Calculated properties

When AmP2O7 in Pca2_1 is calculated with r²SCAN, the ΔH_f is -2.58 eV/atom.
We ran r²SCAN on scandium hafnium sulfide (ScHfS3) in P-6c2 and found that its ΔH_f is -1.92 eV/atom.
We ran r²SCAN on Sr2Cu5Al5 in Pmmm and found that its ΔH_f is -0.28 eV/atom.
We ran r2SCAN+rVV10 on RbAgNb4P2S20 in P1 and found that its ΔH_f is -0.77 eV/atom.
We ran r²SCAN on intermetallic SrPt4Bi in F-43m and found that its ΔH_f is -0.51 eV/atom.
We ran r²SCAN on yttrium iridium phosphide (YIr3P2) in C2/m and found that its ΔH_f is -0.97 eV/atom.
We ran r²SCAN on Rb2(H3PO4)(SeO4) in Pc and found that its ΔH_f is -1.61 eV/atom.
We ran r²SCAN on intermetallic CoRh5 in Pmmm and found that its ΔH_f is 0.03 eV/atom.